Simulation summary

## amorphous phase of In-Ga-Zn-O with 2:3:1 cation stoichiometry, O atom (bonded to 1 In and 3 Ga; to 3 Ga without the defect; 2.70 Å from the defect) at an O vacancy holding one H (charge -1; as H on metal; the missing O was bonded to 2 In and 2 Ga; nearest metals In at 1.6 Å, In at 2.1 Å, Ga at 2.2 Å, Ga at 2.3 Å and Zn at 3.4 Å)
LAK on r2SCAN geometries results
remark: such values missed their lab check; a learned potential made the glass; metals trap two of the electrons, and in HSE06 such forms are almost never as stable as charge +1
nuclear quadrupole coupling constant C_Q of ¹⁷O: 3.28 MHz

## amorphous indium zinc oxide with an atomic In:Zn ratio of 1:2, O atom (bonded to 2 In and 2 Zn; 1.56 Å from the defect) at an O vacancy (charge +2; the missing O was bonded to 2 In and 2 Zn; nearest metals Zn at 2.1 Å, Zn at 2.3 Å, In at 2.4 Å, In at 2.4 Å and Zn at 2.8 Å)
LAK on r2SCAN geometries results
remark: such values missed their lab check; a learned potential made the glass; includes a lasting rearrangement of the glass
nuclear quadrupole coupling constant C_Q of ¹⁷O: 1.45 MHz